Simulation summary

Tetrakis(dimethylamido)hafnium adsorbed on a full inhibitor layer of phenylphosphonic acid (bound by PhPO3H2 → PC6H6O3* + ½ H2; 2.0 per nm²), less one molecule per cell, on bare W(110) (1.48 nm² cell) was studied in transition-state theory on r²SCAN+rVV10 (remark: not checked against measurements; with estimated vibrations), where its Arrhenius E_des for intact molecular desorption at 250 °C equals 2.68 eV, its log10(ν_des / s⁻¹) for desorption of the intact molecule at 250 °C equals 23.7, its log10(k_des/s⁻¹) for molecular desorption at 150 °C equals -8.2, its log10(k_des/s⁻¹) for molecular desorption at 250 °C equals -2.1 and its log10(k_des/s⁻¹) for molecular desorption at 350 °C equals 2.0.
RuO4 adsorbed on a full inhibitor layer of benzenethiol (bound by PhSH → C6H5S* + ½ H2; 1.9 per nm²) on clean Ru(0001) surface (1.57 nm² cell) was studied in transition-state theory on optB88-vdW//r²SCAN+rVV10 (remark: not checked against measurements; with estimated vibrations), where its Arrhenius E_des for intact molecular desorption at 250 °C equals 1.97 eV, its log10(k_des/s⁻¹) for molecular desorption at 150 °C equals -5.8, its log10(k_des/s⁻¹) for molecular desorption at 250 °C equals -1.3 and its log10(k_des/s⁻¹) for molecular desorption at 350 °C equals 1.7.
Within transition-state theory on rev-vdW-DF2//r²SCAN+rVV10, bis(tert-butylimido)bis(dimethylamido)molybdenum adsorbed on disordered RuO2/Ru(0001) with 3.8 OH nm⁻², a stand-in for ruthenium's native oxide (1.57 nm² cell) (remark: not checked against measurements; includes a change of the surface's moments; its electronic state is in doubt; one patch of a glass that a learned potential made) is found to have an Arrhenius E_des for intact molecular desorption at 250 °C of 2.60 eV, a log10(k_des/s⁻¹) for molecular desorption at 150 °C of -7.1, a log10(k_des/s⁻¹) for molecular desorption at 250 °C of -1.2, a log10(k_des/s⁻¹) for molecular desorption at 350 °C of 2.8 and a log10(k_des/s⁻¹) for molecular desorption at 450 °C of 5.7.
Within transition-state theory on r²SCAN+rVV10, tricarbonyl(trimethylenemethane)ruthenium adsorbed on a full inhibitor layer of phenol (bound by phenol → C6H5O* + H*; 1.7 per nm²), less one molecule per cell, on NH2/NH-terminated amorphous Si3N4 (4.3 NH2/nm², 4.3 NH/nm²) (1.16 nm² cell) (remark: not checked against measurements; one patch of a glass that a learned potential made; the slab has a lower form; with estimated vibrations) is found to have an Arrhenius E_des for intact molecular desorption at 250 °C of 0.63 eV, a log10(ν_des / s⁻¹) for desorption of the intact molecule at 250 °C of 17.6, a log10(k_des/s⁻¹) for molecular desorption at 150 °C of 10.1, a log10(k_des/s⁻¹) for molecular desorption at 250 °C of 11.5 and a log10(k_des/s⁻¹) for molecular desorption at 350 °C of 12.5.
Tetrakis(dimethylamido)hafnium adsorbed on a full inhibitor layer of dichlorodimethylsilane (bound by SiMe2Cl2 + H* → SiC2H6Cl* + HCl; 3.3 per nm²) on amorphous HfO2 with 6.7 OH per nm² (1.19 nm² cell) was studied in transition-state theory on ωB97M-V//r²SCAN+rVV10 (remark: not checked against measurements; one patch of a glass that a learned potential made; with estimated vibrations), where its Arrhenius E_des for intact molecular desorption at 250 °C equals 0.81 eV, its log10(k_des/s⁻¹) for molecular desorption at 150 °C equals 9.4, its log10(k_des/s⁻¹) for molecular desorption at 250 °C equals 11.3 and its log10(k_des/s⁻¹) for molecular desorption at 350 °C equals 12.5.
(1-ethyl-1,4-cyclohexadiene)(ethylbenzene)ruthenium adsorbed on α-cristobalite SiO2(101) slab terminated by single silanols at a coverage of 4.9 nm⁻² (1.63 nm² cell) was studied in transition-state theory on r²SCAN+rVV10 (remark: not checked against measurements), where its Arrhenius E_des for intact molecular desorption at 250 °C equals 0.88 eV, its log10(ν_des / s⁻¹) for desorption of the intact molecule at 250 °C equals 18.6, its log10(k_des/s⁻¹) for molecular desorption at 150 °C equals 8.1, its log10(k_des/s⁻¹) for molecular desorption at 250 °C equals 10.1, its log10(k_des/s⁻¹) for molecular desorption at 350 °C equals 11.5 and its log10(k_des/s⁻¹) for molecular desorption at 450 °C equals 12.4.
Mo(CO)6 adsorbed on a full inhibitor layer of 3-hexyne (bound by hexyne → C6H9* + ½ H2; 3.3 per nm²) on bare Mo(110) (1.54 nm² cell) was studied in transition-state theory on r²SCAN+rVV10 (remark: not checked against measurements; with estimated vibrations), where its Arrhenius E_des for intact molecular desorption at 250 °C equals 0.37 eV, its log10(ν_des / s⁻¹) for desorption of the intact molecule at 250 °C equals 16.4, its log10(k_des/s⁻¹) for molecular desorption at 150 °C equals 12.0 and its log10(k_des/s⁻¹) for molecular desorption at 250 °C equals 12.9.
Within transition-state theory on optB88-vdW//r²SCAN+rVV10, MoCl5 adsorbed on a full inhibitor layer of acetic acid (bound by AcOH + OH* → C2H3O2* + H2O; 4.1 per nm²), less one molecule per cell, on amorphous MoO3 with an OH density of 4.1 nm⁻², as a model of native Mo oxide (1.46 nm² cell) (remark: not checked against measurements; a structure isn't fully relaxed; one patch of a glass that a learned potential made; the reference layer relaxed to a lower form; with estimated vibrations) is found to have an Arrhenius E_des for intact molecular desorption at 400 °C of 0.95 eV, a log10(k_des/s⁻¹) for molecular desorption at 250 °C of 8.2, a log10(k_des/s⁻¹) for molecular desorption at 400 °C of 10.3 and a log10(k_des/s⁻¹) for molecular desorption at 550 °C of 11.5.
MoCl5 adsorbed on a full inhibitor layer of imidazole (bound by imidazole → C3H3N2* + ½ H2; 3.9 per nm²), less one molecule per cell, on pristine (100) surface of TiN (1.78 nm² cell) was studied in transition-state theory on optB88-vdW//r²SCAN+rVV10 (remark: not checked against measurements; the inhibitors move aside, over an unknown barrier; with estimated vibrations), where its Arrhenius E_des for intact molecular desorption at 400 °C equals 4.24 eV, its log10(k_des/s⁻¹) for molecular desorption at 250 °C equals -21.6, its log10(k_des/s⁻¹) for molecular desorption at 400 °C equals -12.5 and its log10(k_des/s⁻¹) for molecular desorption at 550 °C equals -6.7.
Si2H6 adsorbed on bare (100)-oriented Ge surface reconstructed into a p(2×2) pattern of tilted dimers (1.28 nm² cell) was studied in transition-state theory on HSE06-D3(BJ)//r²SCAN+rVV10 (remark: not checked against measurements), where its Arrhenius E_des for intact molecular desorption at 250 °C equals 0.65 eV, its log10(k_des/s⁻¹) for molecular desorption at 150 °C equals 7.8, its log10(k_des/s⁻¹) for molecular desorption at 250 °C equals 9.3, its log10(k_des/s⁻¹) for molecular desorption at 350 °C equals 10.3 and its log10(k_des/s⁻¹) for molecular desorption at 450 °C equals 11.0.
Within transition-state theory on HSE06-D3(BJ)//r²SCAN+rVV10, MoO2Cl2 adsorbed on a full inhibitor layer of butylsilane (bound by SiH3(nBu) + H* → SiC4H11* + H2; 2.7 per nm²) on amorphous Al2O3 surface with an OH density of 7.2 nm⁻² (1.11 nm² cell) (remark: not checked against measurements; one patch of a glass that a learned potential made; the slab has a lower form; with estimated vibrations) is found to have an Arrhenius E_des for intact molecular desorption at 400 °C of 0.91 eV, a log10(k_des/s⁻¹) for molecular desorption at 250 °C of 9.4, a log10(k_des/s⁻¹) for molecular desorption at 400 °C of 11.4 and a log10(k_des/s⁻¹) for molecular desorption at 550 °C of 12.6.
Within transition-state theory on rev-vdW-DF2//r²SCAN+rVV10, H2O adsorbed on a full inhibitor layer of acetic acid (bound by AcOH → C2H3O2* + ½ H2; 6.8 per nm²) on clean Co(0001) surface (1.47 nm² cell) (remark: r2SCAN+rVV10 missed its lab check on layers' densities and losses) is found to have an Arrhenius E_des for intact molecular desorption at 250 °C of 0.43 eV, a log10(k_des/s⁻¹) for molecular desorption at 150 °C of 11.3, a log10(k_des/s⁻¹) for molecular desorption at 250 °C of 12.3 and a log10(k_des/s⁻¹) for molecular desorption at 350 °C of 13.0.
Bis(ethylcyclopentadienyl)ruthenium adsorbed on pristine (110) surface of NiAl (0.92 nm² cell) was studied in transition-state theory on rev-vdW-DF2//r²SCAN+rVV10 (remark: not checked against measurements; crowded by its periodic images), where its Arrhenius E_des for intact molecular desorption at 250 °C equals 0.78 eV, its log10(k_des/s⁻¹) for molecular desorption at 150 °C equals 7.6, its log10(k_des/s⁻¹) for molecular desorption at 250 °C equals 9.4, its log10(k_des/s⁻¹) for molecular desorption at 350 °C equals 10.6 and its log10(k_des/s⁻¹) for molecular desorption at 450 °C equals 11.4.
MoCl5 adsorbed on a full inhibitor layer of (dimethylamino)trimethylsilane (bound by SiMe3(NMe2) → SiC5H14N* + ½ H2; 2.0 per nm²) on clean Cu(100) surface (1.01 nm² cell) was studied in transition-state theory on r²SCAN+rVV10 (remark: not checked against measurements; the adsorbed precursor is ionized, so this holds only at about one per cell; with estimated vibrations), where its Arrhenius E_des for intact molecular desorption at 400 °C equals 1.96 eV, its log10(ν_des / s⁻¹) for desorption of the intact molecule at 400 °C equals 16.8, its log10(k_des/s⁻¹) for molecular desorption at 250 °C equals -2.1, its log10(k_des/s⁻¹) for molecular desorption at 400 °C equals 2.2 and its log10(k_des/s⁻¹) for molecular desorption at 550 °C equals 4.8.
Tetrakis(dimethylamido)hafnium adsorbed on a full inhibitor layer of 3-hexyne (bound by hexyne + H* → C6H11*; 2.7 per nm²) on amorphous WO3 with an OH density of 4.1 nm⁻², as a model of native W oxide (1.46 nm² cell) was studied in transition-state theory on r²SCAN+rVV10 (remark: not checked against measurements; a structure isn't fully relaxed; one patch of a glass that a learned potential made; with estimated vibrations), where its Arrhenius E_des for intact molecular desorption at 250 °C equals 0.64 eV, its log10(ν_des / s⁻¹) for desorption of the intact molecule at 250 °C equals 19.1, its log10(k_des/s⁻¹) for molecular desorption at 150 °C equals 11.5 and its log10(k_des/s⁻¹) for molecular desorption at 250 °C equals 13.0.
HfCl4 adsorbed on a full inhibitor layer of acetic acid (bound by AcOH + OH* → C2H3O2* + H2O; 4.5 per nm²), less one molecule per cell, on hydroxylated m-ZrO2(-111) with 4.5 bridging OH/nm² (1.33 nm² cell) was studied in transition-state theory on HSE06-D3(BJ)//r²SCAN+rVV10 (remark: not checked against measurements; with estimated vibrations), where its Arrhenius E_des for intact molecular desorption at 250 °C equals 2.40 eV, its log10(k_des/s⁻¹) for molecular desorption at 150 °C equals -11.4, its log10(k_des/s⁻¹) for molecular desorption at 250 °C equals -5.9 and its log10(k_des/s⁻¹) for molecular desorption at 350 °C equals -2.2.